Computed values

Crystal  Symmetry  System  Theory  Remark  Result
bare Cu(111) surface  -  band of the symmetric Hf-Cl stretch of Cl bonded to Hf (one mode per cell) at the reacting site after the step HfCl4 → HfCl3* + Cl*, simulation cell of 0.9 nm²  GGA-PBEsol  not checked against measurements; the product may have lower forms  infrared intensity (per cell, field normal to the surface) 9.8 km/mol
amorphous In-Ga-Zn oxide (In:Ga:Zn = 2:2:1)  -  O atom (bonded to 2 In, 1 Ga and 1 Zn; 3.62 Å from the defect) at interstitial H (charge -1; as a hydroxyl; nearest metals Zn at 2.5 Å, Ga at 2.5 Å, In at 2.8 Å, Zn at 2.8 Å and In at 3.0 Å)  r²SCAN  such values missed their lab check; a learned potential made the glass; metals trap two of the electrons, and in HSE06 such forms are almost never as stable as charge +1  quadrupole coupling C_Q of ¹⁷O 5.73 MHz; field-gradient asymmetry η 0.62
vacancy of S in free-standing monolayer WS2 (2H) under 2% biaxial compression  -  -  dielectric-dependent range-separated hybrid r2SCAN  -  most stable charge with Fermi level in mid gap 0.00 e; highest stable charge 0.00 e; lowest stable charge -1 e
hydrogen–gold neutral-atom pair in isolation  -  CM-frame energies, classical scattering off the repulsive wall of the lowest electronic state found  scalar-relativistic r2SCAN  not checked against measurements  momentum-transfer cross section (at 100 eV) 1.17 Å²; momentum-transfer cross section (at 300 eV) 0.597 Å²; momentum-transfer cross section (at 1000 eV) 0.235 Å²; momentum-transfer cross section (at 3000 eV) 0.0868 Å²
4H-SiC  P63mc  Ti on Si's site next to a vacancy of C, on the hexagonal site of C and the quasi-cubic site of Si, net spin 0 μB at charge 0 and 1 μB at charge -1  r²SCAN  the spin is unsure; this method missed its lab check  transition level above valence band (0/-1) 1.55 eV; transition level below conduction band (0/-1) 1.06 eV
amorphous ZrO2  -  reaction Zr-O + NH3 → Zr-NH2 + H-O of one molecule with one Zr-O bond, at one 2.02 Å bond picked as typical, with the attacked Zr bonded to 7 O, and the leaving O to 3 Zr at angles of 107° and 145° to the bond  rev-vdW-DF2 on r2SCAN+rVV10 geometries  barely checked against measurements; a learned potential made the glass; other bonds change too; probably about 0.2 eV too low, to judge by coupled cluster on molecules; the search is unsure in glasses with a metal; includes the molecule's move from another atom, where it may react more easily; the attacked bond doesn't fully break  activation barrier (from the molecule's lowest state beside the bond) 0.99 eV
fcc Rh(111) with a single Ru adatom per supercell  -  simulation cell covering 100 Å² of surface  LAK + Boltzmann transport  the same calculation in r2SCAN missed its lab check  diffuseness 1 - p of electron scattering (share of drift momentum lost, 0 if specular) 0.870; added resistivity times thickness per surface of a thick film 4.50 μΩ cm nm; diffuse-scattering cross-section per defect 21.5 Å²; rise in resistivity times thickness over the clean surface's, scaled to one defect per nm² 1.11 μΩ cm nm
V<sub>2</sub>AlC  P6<sub>3</sub>/mmc, No. 194  hydrogen interstitial (H<sub>i</sub>), another low-energy site, H with 3 Al and 2 V neighbors, 1.67 Å from the nearest ideal Al lattice position  r²SCAN  not checked against measurements  relative energy (above r2SCAN's most stable site, which has H next to 3 V and 3 Al and 1 C; without zero-point energy) 0.24 eV
NH<sub>3</sub> on a (2×1)-O overlayer at threefold hollows on W(110), θ_O = 1/2 ML  -  non-dissociative adsorption, θ = 0.88 nm⁻²  r2SCAN+rVV10  not checked against measurements  adsorption energy (negative if bound) -1.20 eV
antimony-doped wurtzite AlN (33.3% of cation sites)  -  unstressed, disorder represented by a single Al<sub>32</sub>Sb<sub>16</sub>N<sub>48</sub> quasirandom cell  r²SCAN  the same calculation in r2SCAN+rVV10 missed its lab check; the gap is narrow, which makes responses unsure; linear only in small fields; functionals disagree widely  electromechanical coupling kt² 0.7 %
zinc-blende GaSb  F-43m  interstitial Na, with the pure elements as reservoirs  r2SCAN+rVV10 with HSE06 band edges  an unsure finite-size correction; a lower state may be missing; not checked against measurements  formation energy with Fermi level in mid gap 0.04 eV; most stable charge with Fermi level in mid gap 1 e
F atom elimination from TaH<sub>2</sub>F upon gas-phase electron capture to leave the TaH<sub>2</sub>⁻ anion  -  -  PBE0-D3(BJ)//ωB97X-D3(BJ)  not checked against measurements; a ground state's spin is unsure  thermochemical threshold energy at 0 K 5.93 eV
single Co adatom on Si(100)-(2×1):F (1 F per Si dimer atom)  -  incl. any reaction with the surface  HSE06+D3(BJ)//r2SCAN+rVV10  the same calculation in r2SCAN+rVV10 missed its lab check; an atom lies within the surface; it reacts with the surface, and a lower structure may well be missing  binding energy against the free atom (positive if bound) 2.30 eV
tetragonal (P42/nmc) HfO<sub>2</sub> co-doped with 3.12 at.% Al and 3.12 at.% V (cation basis)  -  unstressed, disorder represented by a single Hf<sub>30</sub>AlVO<sub>64</sub> quasirandom cell  GGA-PBEsol  the same calculation in r2SCAN+rVV10 missed its lab check; the tetragonal cell is distorted, and is tetragonal only on average  mean static permittivity (at fixed strain) 40.1; lowest principal static permittivity (at fixed strain) 21.0; middle principal static permittivity (at fixed strain) 47.5; highest principal static permittivity (at fixed strain) 52.0
TiN  Fm-3m, No. 225  open step edge running parallel to [11-2] on N-terminated (111) terraces, most stable PBEsol step-edge termination at mid-range chemical potentials (least coordinated atom: N, CN 3), N-deficient by 1 per step repeat unit referenced to crystal plus terraces, without reconstruction, 1 layer high, derived from the (153) vicinal face with 4.5 Å terraces, atom considered: N with CN 4 at cutoff radius 2.53 Å  GGA-PBEsol  -  outward displacement from the bulk site (normal to the vicinal surface) -0.06 Å; mean change in its bond lengths from the bulk -3.3 %
gas-phase reaction AlMe3 + HF → AlMe2F + CH4  -  -  transition-state theory on CCSD(T)//PBE0-D3(BJ)  not checked against measurements; the reactants first form a complex; the barrier from the reactants' complex may be much higher  log10 of the rate per molecule in s⁻¹ under 100 Pa of the co-reactant (200 °C) 5.1; log10 of the rate per molecule in s⁻¹ under 100 Pa of the co-reactant (300 °C) 4.8; log10 of the rate per molecule in s⁻¹ under 100 Pa of the co-reactant (400 °C) 4.5